First-principles data

Within DFT (r2SCAN), CeCaN2 (I41/amd, #141) is found to have an EFG V_zz (N) of 0.67 ×10²¹ V/m², an EFG asymmetry (N) of 0.18, a size of the N NMR quadrupolar coupling C_Q of 0.333 MHz and a highest-frequency N NQR line of 0.264 MHz.